Compound	Case	Theory	Remark	Result
amorphous In-Ga-O with In:Ga = 1:2	O atom (bonded to 1 In and 3 Ga at 1.91 to 2.16 Å), defect-free, quenched sample 7	DFT (r2SCAN)	such values missed their lab check; a learned potential made the glass	electric quadrupole coupling constant C_Q of the O-17 nucleus -3.37 MHz; quadrupolar asymmetry parameter η_Q 0.15
a-InGaZnO (In:Ga:Zn = 1:4:1)	O atom (bonded to 1 In, 1 Ga and 2 Zn at 1.94 to 2.22 Å), defect-free, quenched sample 5	DFT (r2SCAN)	such values missed their lab check; a learned potential made the glass; the sign means little, as η is near 1	electric quadrupole coupling constant C_Q of the O-17 nucleus 2.46 MHz; quadrupolar asymmetry parameter η_Q 0.96
amorphous In-Ga-O with In:Ga = 1:1	O atom (bonded to 2 In and 1 Ga; 3.27 Å from the defect) at an O vacancy (charge 0; the missing O was bonded to 1 In and 2 Ga; nearest metals In at 1.5 Å, Ga at 1.8 Å, Ga at 2.5 Å, Ga at 3.0 Å and Ga at 3.6 Å)	LAK on r2SCAN geometries	such values missed their lab check; a learned potential made the glass	electric quadrupole coupling constant C_Q of the O-17 nucleus 4.30 MHz
amorphous Ga-Zn-O with Ga:Zn = 5:1	O atom (bonded to 3 Ga; 3.11 Å from the defect) at an O vacancy holding two H (charge +2; as one H on metal and a hydroxyl; the missing O was bonded to 3 Ga; nearest metals Ga at 1.8 Å, Ga at 2.0 Å, Ga at 2.2 Å, Ga at 3.1 Å and Zn at 3.6 Å)	HSE06 on r2SCAN geometries	such values missed their lab check; a learned potential made the glass	electric quadrupole coupling constant C_Q of the O-17 nucleus 4.25 MHz
amorphous In-Zn-O with In:Zn = 5:1	O atom (bonded to 4 In at 2.17 to 2.24 Å), defect-free, quenched sample 3	HSE06 on r2SCAN geometries	such values missed their lab check; a learned potential made the glass	electric quadrupole coupling constant C_Q of the O-17 nucleus 1.66 MHz
amorphous Ga-Zn-O with Ga:Zn = 1:1	O atom (bonded to 3 Zn; 2.51 Å from the defect) at an O vacancy with one H 2.2 Å away (charge -1; as H on metal; the missing O was bonded to 1 Ga and 3 Zn; the metals nearest to the vacant site are Ga at 1.5 Å, Zn at 1.7 Å, Zn at 1.8 Å, Zn at 2.0 Å and Ga at 3.3 Å)	LAK on r2SCAN geometries	such values missed their lab check; a learned potential made the glass; metals trap two of the electrons	electric quadrupole coupling constant C_Q of the O-17 nucleus 3.82 MHz
amorphous In-Ga-Zn oxide (In:Ga:Zn = 1:2:1)	O atom (neighbours Ga at 1.84 Å (which has 4 O), Ga at 1.85 Å (4 O), Ga at 2.03 Å (5 O); 2.85 Å from the defect) at interstitial H (charge -1; as H on metal; nearest metals Ga at 1.5 Å, Ga at 2.6 Å, Ga at 2.8 Å, Ga at 3.4 Å and Zn at 3.4 Å)	DFT (r2SCAN)	such values missed their lab check; a learned potential made the glass; usually not the lowest form at this charge; includes a lasting rearrangement of the glass	electric quadrupole coupling constant C_Q of the O-17 nucleus 6.59 MHz; quadrupolar asymmetry parameter η_Q 0.34
a-InGaZnO (In:Ga:Zn = 1:1:4)	O atom (bonded to 1 In and 3 Zn; 3.69 Å from the defect) at interstitial H (charge -1; as a hydroxyl; nearest metals Zn at 2.3 Å, Zn at 2.7 Å, Zn at 2.7 Å, Ga at 2.8 Å and In at 2.8 Å)	HSE06 on r2SCAN geometries	such values missed their lab check; a learned potential made the glass; metals trap two of the electrons, and in HSE06 such forms are almost never as stable as charge +1; includes a lasting rearrangement of the glass	electric quadrupole coupling constant C_Q of the O-17 nucleus -2.27 MHz
amorphous In-Ga-Zn oxide (In:Ga:Zn = 3:2:1)	O atom (bonded to 2 In and 1 Ga; 3.02 Å from the defect) at an O vacancy (charge +2; the missing O was bonded to 4 In; nearest metals In at 2.3 Å, In at 2.4 Å, In at 2.6 Å, In at 2.7 Å and Ga at 3.3 Å)	LAK on r2SCAN geometries	such values missed their lab check; a learned potential made the glass; the structure isn't a minimum in HSE06	electric quadrupole coupling constant C_Q of the O-17 nucleus 4.85 MHz
amorphous Ga-Zn-O with Ga:Zn = 1:2	O atom (bonded to 1 Ga and 3 Zn at 1.85 to 2.32 Å), defect-free, quenched sample 3	DFT (r2SCAN)	such values missed their lab check; a learned potential made the glass	electric quadrupole coupling constant C_Q of the O-17 nucleus -3.41 MHz; quadrupolar asymmetry parameter η_Q 0.71
amorphous Ga-Zn-O with Ga:Zn = 2:1	O atom (bonded to 2 Ga and 1 Zn; to 3 Ga and 1 Zn without the defect; 3.01 Å from the defect) at interstitial H (charge +1; as a hydroxyl; nearest metals Zn at 2.4 Å, Zn at 2.5 Å, Ga at 2.6 Å, Zn at 2.7 Å and Ga at 3.0 Å)	DFT (r2SCAN)	such values missed their lab check; a learned potential made the glass; includes a lasting rearrangement of the glass	electric quadrupole coupling constant C_Q of the O-17 nucleus -4.03 MHz; quadrupolar asymmetry parameter η_Q 0.72
a-InGaZnO (In:Ga:Zn = 2:3:1)	O atom (bonded to 2 In, 1 Ga and 1 Zn; 2.97 Å from the defect) at an O vacancy (charge +2; the missing O was bonded to 1 In and 2 Ga; nearest metals Ga at 2.2 Å, In at 2.2 Å, Ga at 2.8 Å, Zn at 3.0 Å and In at 3.1 Å)	HSE06 on r2SCAN geometries	such values missed their lab check; a learned potential made the glass	electric quadrupole coupling constant C_Q of the O-17 nucleus -3.34 MHz
amorphous In-Zn-O with In:Zn = 1:2	O atom (bonded to 1 In and 3 Zn; 3.69 Å from the defect) at an O vacancy with one H 2.9 Å away (charge -1; as H on metal; the missing O was bonded to 4 Zn; the metals nearest to the vacant site are Zn at 1.5 Å, Zn at 1.6 Å, Zn at 1.8 Å, Zn at 2.3 Å and Zn at 3.2 Å)	DFT (r2SCAN)	such values missed their lab check; a learned potential made the glass; it may ionize in a larger cell; metals trap two of the electrons, and in HSE06 such forms are almost never as stable as charge +1	electric quadrupole coupling constant C_Q of the O-17 nucleus -1.40 MHz; quadrupolar asymmetry parameter η_Q 0.88
amorphous InGaZnO4	O atom (bonded to 1 In and 3 Zn; 3.42 Å from the defect) at an O vacancy (charge +2; the missing O was bonded to 4 Zn; nearest metals Zn at 2.3 Å, Zn at 2.4 Å, Zn at 2.4 Å, Zn at 3.3 Å and Zn at 3.4 Å)	HSE06 on r2SCAN geometries	such values missed their lab check; a learned potential made the glass	electric quadrupole coupling constant C_Q of the O-17 nucleus 3.88 MHz
a-InGaZnO (In:Ga:Zn = 1:3:2)	O atom (bonded to 1 Ga and 3 Zn; 3.01 Å from the defect) at an O vacancy with one H 2.1 Å away (charge -1; as H on metal; the missing O was bonded to 1 In, 1 Ga and 1 Zn; the metals nearest to the vacant site are Zn at 1.5 Å, Ga at 1.6 Å, In at 2.4 Å, Ga at 3.1 Å and Zn at 3.3 Å)	LAK on r2SCAN geometries	such values missed their lab check; a learned potential made the glass; the structure isn't a minimum in HSE06; metals trap two of the electrons, and in HSE06 such forms are almost never as stable as charge +1	electric quadrupole coupling constant C_Q of the O-17 nucleus -3.35 MHz
amorphous In-Ga-Zn oxide (In:Ga:Zn = 3:1:2)	O atom (bonded to 4 In; to 4 In and 1 Zn without the defect; 3.78 Å from the defect) at an O vacancy holding two H (charge +2; as one H on metal and a hydroxyl; the missing O was bonded to 1 In and 2 Zn; nearest metals Zn at 1.9 Å, Zn at 2.0 Å, In at 2.1 Å, In at 3.3 Å and Ga at 3.4 Å)	HSE06 on r2SCAN geometries	such values missed their lab check; a learned potential made the glass	electric quadrupole coupling constant C_Q of the O-17 nucleus -2.48 MHz